DFT results

Calculations on a neutral Cl vacancy in MgAgCl3 (R-3) (40-atom cell) with GW (G0W0@r2SCAN) yield a calculated gap between filled and empty levels of 1.977 eV. Calculations on Ge substituting for Nb in L12 NbRu3 (Pm-3m) (25% Ge) with r²SCAN yield a lattice constant a of 3.857 Å, a mean distance from the doped site to its 12 nearest neighbours of 2.691 Å and a change in volume per atom of -1.148 %. Calculations on a (0001) film of MgAg3In3 (about 11 Å thick (on the ordered crystal's own axes)) with HSE12+SOC (remark: doubtful: this k-mesh is coarse for a metal) yield a work function of 3.89 eV. Calculations on the (11-20) surface of LaNiGe (P63/mmc) (4.1 Å film) with r²SCAN yield a density of states within about 0.2 eV of the Fermi level of 1.438 states/eV per atom. Calculations on MgPt3 (Cmmm) with r²SCAN yield a density of states within about 0.4 eV of the Fermi level of 0.635 states/eV per atom. With HISS, we obtain for a (010)-oriented BaMg5Pt2 surface (Immm) (thickness t = 12.2 Å) a work function of 3.09 eV. Calculations on a neutral Mn self-interstitial in MnI4 (P-1) (supercell of 30 atoms) with HSE06 (remark: doubtful: the k-mesh, or the interpolation on it, may be too coarse) yield a calculated gap between filled and empty levels of 0.150 eV. Calculations on a (001)-oriented Sr2Au surface (Pnnm) (thickness t = 6.7 Å) with SevenNet-l3i5 (machine-learned potential) yield a surface energy of 0.25 J/m². With PET-OMat-S (machine-learned potential), we obtain for a (001)-oriented MgRhZn surface (I4/mmm) (thickness t = 6.8 Å) a surface energy of 0.69 J/m². Calculations on Ag3AlGa2S6 (P31m) with GGA-PBEsol yield a shear modulus (Hill average) of 30.42 GPa, a Young's modulus (Hill average) of 81.66 GPa, a highest zone-centre vibration of the computed cell of 396.6 cm⁻¹, an energy of mixing from AgAlS2 and AgGaS2 in the P3m1 structure of 1.551 meV/atom, a Poisson's ratio (Hill average) of 0.342 and a longitudinal speed of sound in a polycrystal of 4.958 km/s. With PBEsol+D3(BJ), we obtain for a neutral In vacancy in InGa2Al3P6 (P3m1) (supercell of 48 atoms) a largest spin moment on one atom of 0.263 μB. With r2SCAN+D4, we obtain for the (100) surface of Sr2CuGaO3S (P4/nmm) (5.8 Å film) an electron affinity of 3.00 eV. Calculations on a neutral Al interstitial in ScAl2 (Cmmm) (72-atom cell, Al-rich) with r²SCAN yield a formation energy of 2.68 eV. With r²SCAN, we obtain for a substitutional W impurity at the In site in 3R-copper indium oxide (1-in-7 replacement) a calculated widest gap near the Fermi level of 0.759 eV and a calculated gap between filled and empty levels of 0.000 eV. Calculations on Mg4ScZn5 (P4/mmm) with HSE06 yield a calculated band gap of 0.00 eV. With GGA-PBEsol, we obtain for a substitutional Zn impurity at the B site in Al2BP2As (I-4m2) (1-in-5 replacement) a lattice constant a of 3.695 Å, a lattice constant c of 16.22 Å, a mean distance from the doped site to its 4 nearest neighbours of 2.442 Å and a change in volume per atom of 2.756 %.